C<sub>8</sub>H<sub>16</sub>HgMnN<sub>12</sub>S<sub>8</sub> (space group I-4) / r2SCAN+rVV10 shifted to the HSE06 gap / onset of direct absorption at 1 per μm: 4.32 eV / calculated onset above band gap: 0.44 eV / onset of direct absorption at 10 per μm: 4.61 eV / direct absorption at 589 nm: 0.00 per μm / efficiency of an ideal solar cell 0.5 μm thick by direct absorption: 0.0 %
Rb<sub>2</sub>LiBaCl<sub>5</sub> (space group Cmc2<sub>1</sub>) / r2SCAN+rVV10 shifted to the HSE06 gap / onset of direct absorption at 1 per μm: 6.51 eV / calculated onset above band gap: 0.10 eV / onset of direct absorption at 10 per μm: 7.30 eV / direct absorption at 589 nm: 0.00 per μm / efficiency of an ideal solar cell 0.5 μm thick by direct absorption: 0.0 %